Simulation summary

| formula | case | functional | remark | Cu 2p3/2 binding energy (referenced to the Fermi level, calibrated to one measured line) [eV] | XPS chemical shift of Cu 2p3/2 from the substrate component [eV] |
|---|---|---|---|---|---|
| bare Cu(111) surface | surface Cu atom (bonded to 9 Cu, and to O of the adsorbate; 0.1 Å above the adsorbate-free surface's top heavy atom) beside intact adsorbed SiMe3(OMe), at a coverage of 1.14/nm² | RPBE ΔSCF on r2SCAN+rVV10 geometries | its lab check passed, but had no case like this | 932.41 | -0.40 |